Simulation summary

## Mg30FeNbO32 (space group P4/mmm, No. 123)
r2SCAN+U results
magnetic moment at the Fe site: 3.45 μ_B
magnetic moment at the Nb site: -1.43 μ_B